First-principles data

When HfNb3Al2C2 (P3m1, #156) is calculated with r2SCAN, the DOS within ~0.2 eV of E_F is 0.349 states/eV per atom.
We ran PBEsol on CuCrTe2 (P-4m2) and found that its DOS within ~0.2 eV of E_F is 0.487 states/eV per atom, its spin polarization near E_F is 99.51 % and its largest atomic spin magnetic moment is 3.149 μ_B.
We ran r2SCAN+rVV10 on TiMoCoAl (Pmmm, #47) and found that its DOS within ~0.2 eV of E_F is 1.040 states/eV per atom and its ⟨v_F⟩ is 3.143 10⁵ m/s.
We ran PBEsol on VTaC2 (R-3m, #166) and found that its DOS within ~0.2 eV of E_F is 0.419 states/eV per atom and its ⟨v_F⟩ is 4.812 10⁵ m/s.
When LaFe2TiO6 (P3m1, #156) (on the lattice of LaLu2TiO6) is calculated with r2SCAN+rVV10, the DOS within ~0.2 eV of E_F is 0.316 states/eV per atom, the spin polarization near E_F is -100 % and the largest atomic spin magnetic moment is 3.920 μ_B.
We ran rev-vdW-DF2 on NbWTe4 (P-6m2, #187) (+3% uniaxial strain along [1-100]) and found that its DOS within ~0.2 eV of E_F is 0.568 states/eV per atom, its strain-induced change in total energy is 6.955 meV atom⁻¹ and its axial stress under uniaxial loading (tensile positive) is 2.938 GPa.
When Ru3Co2Cu (Pm) is calculated with PBE, the DOS within ~0.2 eV of E_F is 1.302 states/eV per atom, the spin polarization near E_F is -18.60 % and the largest atomic spin magnetic moment is 1.396 μ_B.
When TaMo2 (I4/mmm, #139) is calculated with PBEsol, the DOS within ~0.2 eV of E_F is 0.420 states/eV per atom, the ⟨v_F⟩ is 7.949 10⁵ m/s, the direction-averaged Drude plasma frequency is 7.199 eV, the unscreened plasma energy in the basal plane is 7.387 eV, the c-axis Drude plasma frequency is 6.808 eV and the bulk resistivity × MFP, directional mean is 8.649 10⁻¹⁶ Ω m².
We ran PBEsol on CrNbN2 (P4/mmm, #123) (+0.8% uniaxial strain along [001]) and found that its DOS within ~0.2 eV of E_F is 0.456 states/eV per atom, its ⟨v_F⟩ is 5.989 10⁵ m/s, its spin polarization near E_F is 4.29 %, its largest atomic spin magnetic moment is 2.137 μ_B, its strain-induced change in total energy is 1.268 meV atom⁻¹ and its axial stress under uniaxial loading (tensile positive) is 5.068 GPa.
We ran PBE on a 2D sheet of Re2SSe3 and found that its DOS within ~0.2 eV of E_F is 0.234 states/eV per atom.
We ran vdW-DF-cx on IrPt (Pm-3m, #221) and found that its DOS within ~0.2 eV of E_F is 1.478 states/eV per atom.
When Ti2SiGe (C2/m, #12) is calculated with WC, the DOS within ~0.2 eV of E_F is 0.520 states/eV per atom.